| Crystal | Space group | Theory | Mean bond length between the Sb site and its 5 nearest neighbours [Å] |
|---|---|---|---|
| MgSb2O6 | C2/m | DFT-r2SCAN | 1.967 |
| monoclinic CdSbS₂Br | C2/m, #12 | DFT-r2SCAN | 2.747 |